Calculated properties

When an O atom (bonded to 2 In and 2 Ga; 2.99 Å from the defect) at an O vacancy holding two H (charge +2; as one H on metal and a hydroxyl; the missing O was bonded to 3 In and 1 Zn; nearest metals In at 2.0 Å, In at 2.3 Å, In at 2.4 Å, Zn at 2.4 Å and Zn at 3.0 Å) in amorphous InGaZnO4 is calculated with LAK on r²SCAN geometries (remark: such values missed their lab check; a learned potential made the glass; the sign means little, as η is near 1), the nuclear quadrupole coupling constant C_Q of ¹⁷O is 1.85 MHz.